DFT results

According to hybrid DFT (HSE06), an N vacancy with 2 H atoms added near the interface between Al2SiO5 and GaN(0001) (1.5 Å deep in GaN, interface 1, Ga-face (0001) GaN/Al2SiO5) (remark: one site in one model; the defect moves or rebonds away from this site; includes a wider rearrangement of the stack; the passivant doesn't stay bonded at the defect; an unsure charge correction; not checked against measurements) has a binding energy (positive if bound) relative to 2 free H atoms (Fermi level at the VBM of GaN) of 6.39 eV. At the DFT (LDA) level, polar orthorhombic (Pca21) HfO2 with Al on 3.12% of the cation sites and P on 3.12% of the cation sites (zero external stress, one Hf30AlPO64 SQS supercell, one domain, index 1 for the long axis and 3 for the polar axis, pointing along P relative to fluorite) (remark: not checked against measurements; a more distorted form of the stress-free polar phase is lower) shows a piezoelectric constant e33 of -1.43 C/m², a piezoelectric constant e31 of -1.67 C/m², a piezoelectric constant e32 of -1.51 C/m², a piezoelectric constant e15 of -0.19 C/m² and a piezoelectric constant e24 of 0.82 C/m². According to hybrid DFT (HSE06), substitutional mercury on the gallium site in gallium phosphide (charge 0, spin 1/2, about Cs symmetry, nucleus: P with 4 Ga at 2.35 to 2.37 Å, 3.76 Å from the atom with the most spin) (remark: probably depends on the cell's size; sensitive to the k-mesh; the isotropic part lacks core polarization) has a principal ³¹P hyperfine value (smallest in size) of -0.97 MHz, a principal ³¹P hyperfine value (middle in size) of -0.98 MHz and a principal ³¹P hyperfine value (largest in size) of 38.1 MHz. According to HSE06 on r2SCAN geometries, a Ga atom (bonded to 4 O; 3.21 Å from the defect) at an O vacancy holding one H (charge -1; as H on metal; the missing O was bonded to 2 Ga and 1 Zn; nearest metals Ga at 1.4 Å, Zn at 1.8 Å, Ga at 2.2 Å, Ga at 3.1 Å and Ga at 3.2 Å) in amorphous Ga-Zn oxide (Ga:Zn = 2:1) (remark: such values missed their lab check; a learned potential made the glass; metals trap two of the electrons) has a quadrupole coupling C_Q of ⁷¹Ga of -15.3 MHz. According to r2SCAN-D4/SMD//B3LYP-D4, Si–H bond breaking in the silicon cluster model Si(SiH3)(OH)2–H by the F⁻ anion and NH4⁺ cation in aqueous solution (microsolvated by 3 additional H2O, c(preassociated etchant) = 1 mol/L, associative path) (remark: this method missed its lab check; the change with temperature is unreliable) has a log10 of the Eyring rate per bond in s⁻¹ (80 °C, 1 mol/L of preassociated etchant) of 5.2. According to r2SCAN+rVV10//rev-vdW-DF2, the reaction Co(tmeda)(C2H5)Cl* + H* → Co(tmeda)Cl* + C2H6* on Co(0001) (tmeda: tetramethylethylenediamine) (remark: this method puts whole depositions too far uphill; a pose with a barely broken bond is lower) has a reaction energy (each species adsorbed separately) of -0.74 eV. According to rev-vdW-DF2, diffusion of the interstitial N along the coincidence interface of NiAl(110) with two sheets of graphene (lattice-matched at 9:20 surface cells with a 30° twist, mismatch strain of 0.8% and -1.2% taken up by graphene) (remark: the same calculation in r2SCAN missed its lab check; an idealized interface) has a migration barrier (along [001]) of 1.30 eV, a migration barrier (along [1-10]) of 1.29 eV, a migration barrier in the easiest direction minus the bulk's of 0.83 eV and a migration barrier in the easiest direction minus the bulk's, plus the segregation energy of -0.71 eV. At the HSE06 ΔSCF level, a Si atom (bonded to 3 Si at 2.33 to 2.38 Å and 1 Al at 2.41 Å; bonded to the added Al; 1.9 Å into the Si from the interface) at a Si dangling bond (backed by three Si, a model of the Pb1 centre) with Al in place of the Si (charge 0; 0.8 Å into the Si from the interface) in a stack of SiO2/Si(001) interface (remark: atoms' shifts narrowly missed their lab check; one small model of the interface; the frozen core made Si's shifts 12% too large in test molecules) shows a core-level Si 2p binding-energy shift (relative to the same atom without the defect) of -0.34 eV. At the r2SCAN+rVV10 level, isolated Ru_ad on Au(111) (biaxial tension, ε = 3%) shows an energy in the hcp hollow less that in the fcc hollow of 0.062 eV. According to optB88-vdW//rev-vdW-DF2, atomic O adsorbed on Mo(321) precovered with 6.3 I per nm² (1.11 nm² cell) (remark: the same calculation in rev-vdW-DF2 missed its lab check on clean surfaces) has a formation energy (against H2O(g) and H2(g)) of -1.38 eV and a change in adsorption energy from the clean surface (positive if weaker) of 0.50 eV. According to r2SCAN with a full core hole, an O atom (neighbours Zn at 1.88 Å (which has 3 O), Zn at 2.00 Å (4 O), Zn at 2.03 Å (4 O), Zn at 2.06 Å (5 O)) in amorphous InGaZnO4 with a low mass density of 5.24 g cm⁻³ (defect-free, melt-quenched sample 5, broadened by 1 eV, energy scale aligned to the experimental peak of ZnO) (remark: not checked against measurements; a learned potential made the glass) has a peak cross-section of the O K-edge absorption (1st of 4 peaks) of 0.92 Mb, a peak cross-section of the O K-edge absorption (2nd of 4 peaks) of 0.76 Mb, a peak cross-section of the O K-edge absorption (3rd of 4 peaks) of 0.81 Mb and a peak cross-section of the O K-edge absorption (4th of 4 peaks) of 0.46 Mb. According to PBEsol ΔSCF on r2SCAN+rVV10 geometries, an N atom (bonded to 3 C, and to Zr of the surface) of intact adsorbed NEt3 on hydroxylated (-111) surface of monoclinic ZrO2 with 4.5 bridging OH groups per nm² (at a coverage of 0.75/nm²) (remark: not checked against measurements) has a core-level N 1s binding-energy shift (relative to N bonded to 3 C in gaseous NEt3) of -0.22 eV.